First-principles data

α-Al2O3 (R-3c), Ga on Al's site next to interstitial Cu, charge +2, spin 1/2, about C1 symmetry, nucleus: Cu with 6 O at 1.90 to 2.04 Å and 2 Al at 2.24 to 2.25 Å, part of the defect and with the most spin
functional: HSE06
remark: not checked against measurements
C_Q(⁶³Cu): -122 MHz
η_Q: 0.50